| compound | case | method | remark | energy difference between substitutional F and the most stable state of F there [eV] | relative energy of interstitial F, referenced to the most stable F state there [eV] |
|---|---|---|---|---|---|
| F diffusion along the coincidence interface of Rh(111) with two sheets of graphene | surface cell ratio 13:16, relative rotation 13.9°, residual graphene strain -1.6% / -1.6% | RPBE+D4 | the same calculation in r2SCAN missed its lab check; an idealized interface; its electronic state is unsure; its dispersion energy is unsure | 0.93 | 0.00 |